DFT results

1. a-Al2O3 with an OH site density of 7.2 sites/nm², reaction O-H* + MoF6 → O-MoF5* + HF at a full inhibitor layer of butylphosphonic acid (bound by BuPO3H2 + OH* → PC4H10O3* + H2O; 5.4 per nm²), less one molecule per cell,, surface cell area 1.11 nm², p = 10 Pa: transition-state theory on optB88-vdW//r2SCAN+rVV10 (remark: not checked against measurements; one patch of a glass that a learned potential made; the reference layer relaxed to a lower form; the slab has a lower form; with estimated vibrations) log10 of the net rate per site in s⁻¹, ignoring competing reactions (250 °C) -4.1, log10 of the net rate per site in s⁻¹, ignoring competing reactions (400 °C) -3.6, log10 of the net rate per site in s⁻¹, ignoring competing reactions (550 °C) -3.2
2. pristine W(110), reaction Mo(cht)(CO)3 → Mo(cht)(CO)2* + CO* (Mo(cht)(CO)3 = tricarbonyl(cycloheptatriene)molybdenum), surface cell area 1.13 nm², p = 10 Pa: transition-state theory on r2SCAN+rVV10 (remark: this method missed its lab check on sticking probabilities; the adsorbed molecule has a nearly broken bond; the product can fall back, so it assumes a further step that takes 1 s; with estimated vibrations) log10 of the net rate per site in s⁻¹, ignoring competing reactions (150 °C) 3.9, log10 of the net rate per site in s⁻¹, ignoring competing reactions (250 °C) 3.2, log10 of the net rate per site in s⁻¹, ignoring competing reactions (350 °C) 2.6, log10 of the net rate per site in s⁻¹, ignoring competing reactions (450 °C) 2.2
3. hydroxylated m-ZrO2(-111) slab carrying 4.5 bridging OH per nm², reaction O-H* + Ru(tmm)(CO)3 → O-Ru(CO)3(tmm·H)* (Ru(tmm)(CO)3 = tricarbonyl(trimethylenemethane)ruthenium) at a full inhibitor layer of trimethoxy(propyl)silane (bound by Si(nPr)(OMe)3 + H* → SiC5H13O2* + CH4O; 2.3 per nm²), surface cell area 1.33 nm², p = 10 Pa: transition-state theory on optB88-vdW//r2SCAN+rVV10 (remark: not checked against measurements; from a constrained structure, not a true saddle; the final products' energy is unknown; with estimated vibrations) log10 of the net rate per site in s⁻¹, ignoring competing reactions (150 °C) -37.3, log10 of the net rate per site in s⁻¹, ignoring competing reactions (250 °C) -30.3, log10 of the net rate per site in s⁻¹, ignoring competing reactions (350 °C) -25.5
4. a-SiO2 with an OH site density of 4.1 sites/nm², reaction O-H* + Mo(NtBu)2(NMe2)2 → O-Mo(NtBu)2(NMe2)* + HNMe2 (Mo(NtBu)2(NMe2)2 = bis(tert-butylimido)bis(dimethylamido)molybdenum) at a full inhibitor layer of (dimethylamino)trimethylsilane (bound by SiMe3(NMe2) + H* → SiC3H9* + C2H7N; 2.8 per nm²), surface cell area 1.45 nm², p = 10 Pa: transition-state theory on ωB97M-V//r2SCAN+rVV10 (remark: not checked against measurements; one patch of a glass that a learned potential made; the slab has a lower form; with estimated vibrations) log10 of the net rate per site in s⁻¹, ignoring competing reactions (150 °C) -23.2, log10 of the net rate per site in s⁻¹, ignoring competing reactions (250 °C) -20.4, log10 of the net rate per site in s⁻¹, ignoring competing reactions (350 °C) -18.4
5. a-HfO2 with an OH site density of 6.7 sites/nm², reaction BuPO3H2 → PC4H10O3* + H* (BuPO3H2 = butylphosphonic acid), surface cell area 1.19 nm², p = 10 Pa: transition-state theory on rev-vdW-DF2//r2SCAN+rVV10 (remark: this method missed its lab check on sticking probabilities; no saddle was found; one patch of a glass that a learned potential made; the product can fall back, so it assumes a further step that takes 1 s) log10 of the net rate per site in s⁻¹, ignoring competing reactions (150 °C) 4.3, log10 of the net rate per site in s⁻¹, ignoring competing reactions (250 °C) 2.2, log10 of the net rate per site in s⁻¹, ignoring competing reactions (350 °C) -1.0, log10 of the net rate per site in s⁻¹, ignoring competing reactions (450 °C) -3.3
6. (2×2)-O/Ru(0001) with 1/4 ML of O at hcp sites, reaction aniline → NHPh* + H* (by N-H scission, with the H going to the surface's O), surface cell area 1.01 nm², p = 10 Pa: transition-state theory on r2SCAN+rVV10 (remark: this method missed its lab check on sticking probabilities; the product can fall back, so it assumes a further step that takes 1 s; the saddle may be that of another motion; with estimated vibrations) log10 of the net rate per site in s⁻¹, ignoring competing reactions (150 °C) -7.6, log10 of the net rate per site in s⁻¹, ignoring competing reactions (250 °C) -6.2, log10 of the net rate per site in s⁻¹, ignoring competing reactions (350 °C) -5.7, log10 of the net rate per site in s⁻¹, ignoring competing reactions (450 °C) -6.7
7. pristine Mo(110), reaction Mo(NtBu)2(NMe2)2 → Mo(NtBu)2(NMe2)* + NMe2* (Mo(NtBu)2(NMe2)2 = bis(tert-butylimido)bis(dimethylamido)molybdenum) at a full inhibitor layer of aniline (bound by aniline → C6H6N* + ½ H2; 2.6 per nm²), surface cell area 1.54 nm², p = 10 Pa: transition-state theory on rev-vdW-DF2//r2SCAN+rVV10 (remark: not checked against measurements; from a constrained structure, not a true saddle; the final products' energy is unknown; with estimated vibrations) log10 of the net rate per site in s⁻¹, ignoring competing reactions (150 °C) -38.8, log10 of the net rate per site in s⁻¹, ignoring competing reactions (250 °C) -32.8, log10 of the net rate per site in s⁻¹, ignoring competing reactions (350 °C) -28.7
8. amorphous Si3N4 with 4.3 NH2 and 4.3 NH per nm², reaction RuCpEt(CO)2 → Ru(C5H5)Et(CO)* + CO (RuCpEt(CO)2 = dicarbonyl(cyclopentadienyl)(ethyl)ruthenium) at a full inhibitor layer of acetylacetone (enol) (bound by Hacac + NH2* → C5H7O2* + NH3; 3.4 per nm²), 1.16 nm² cell, gas at 10 Pa: transition-state theory on r2SCAN+rVV10 (remark: not checked against measurements; a structure isn't fully relaxed; from a constrained structure, not a true saddle; its edge-sharing tetrahedra may be unusually reactive; one patch of a glass that a learned potential made; the final products' energy is unknown; the slab has a lower form; with estimated vibrations) log10 of the net rate per site in s⁻¹, ignoring competing reactions (150 °C) -83.3, log10 of the net rate per site in s⁻¹, ignoring competing reactions (250 °C) -67.5, log10 of the net rate per site in s⁻¹, ignoring competing reactions (350 °C) -56.7
9. pristine Cu(111), reaction [C5H7O2]* + Ta(NMe2)5 → NMe2* + [C5H7O2]Ta(NMe2)4* (Ta(NMe2)5 = pentakis(dimethylamido)tantalum) at a full inhibitor layer of acetylacetone (enol) (bound by Hacac → C5H7O2* + ½ H2; 2.7 per nm²), less one molecule per cell,, surface cell area 1.48 nm², p = 10 Pa: transition-state theory on rev-vdW-DF2//r2SCAN+rVV10 (remark: not checked against measurements; a product has no bond to the surface, and might desorb; from a constrained structure, not a true saddle; with estimated vibrations) log10 of the net rate per site in s⁻¹, ignoring competing reactions (150 °C) -2.4, log10 of the net rate per site in s⁻¹, ignoring competing reactions (250 °C) -2.3, log10 of the net rate per site in s⁻¹, ignoring competing reactions (350 °C) -2.2
10. Cu2O(100) surface bearing 5.6 bridging OH groups per nm², representing the native oxide of copper, reaction Ru(EtCp)2 → C14H17Ru* + H* (by C-H scission, and then H2O leaves to the gas; Ru(EtCp)2 = bis(ethylcyclopentadienyl)ruthenium) at a full inhibitor layer of ethanol (bound by EtOH + OH* → C2H5O* + H2O; 5.6 per nm²), less one molecule per cell,, surface cell area 1.43 nm², p = 10 Pa: transition-state theory on optB88-vdW//r2SCAN+rVV10 (remark: not checked against measurements; from a constrained structure, not a true saddle; the highest top is that of the by-product's leaving; with estimated vibrations) log10 of the net rate per site in s⁻¹, ignoring competing reactions (150 °C) -12.1, log10 of the net rate per site in s⁻¹, ignoring competing reactions (250 °C) -9.9, log10 of the net rate per site in s⁻¹, ignoring competing reactions (350 °C) -8.3
11. hydrogen-terminated silicon (110) surface with one H atom on each topmost Si, reaction Si-H* + MoO2Cl2 → Si-Cl* + MoHO2Cl, surface cell area 1.25 nm², p = 10 Pa: transition-state theory on r2SCAN+rVV10 (remark: this method missed its lab check on sticking probabilities; with estimated vibrations) log10 of the net rate per site in s⁻¹, ignoring competing reactions (150 °C) -13.1, log10 of the net rate per site in s⁻¹, ignoring competing reactions (250 °C) -10.7, log10 of the net rate per site in s⁻¹, ignoring competing reactions (350 °C) -9.1, log10 of the net rate per site in s⁻¹, ignoring competing reactions (450 °C) -7.8
12. a-TiO2 with an OH site density of 4.1 sites/nm², reaction HfCl4 → HfCl3* + Cl*, surface cell area 1.46 nm², p = 10 Pa: transition-state theory on optB88-vdW//r2SCAN+rVV10 (remark: r2SCAN+rVV10 missed its lab check on sticking probabilities; one patch of a glass that a learned potential made; other bonds change too; the product can fall back, so it assumes a further step that takes 1 s) log10 of the net rate per site in s⁻¹, ignoring competing reactions (150 °C) -5.4, log10 of the net rate per site in s⁻¹, ignoring competing reactions (250 °C) -4.5, log10 of the net rate per site in s⁻¹, ignoring competing reactions (350 °C) -3.9, log10 of the net rate per site in s⁻¹, ignoring competing reactions (450 °C) -4.3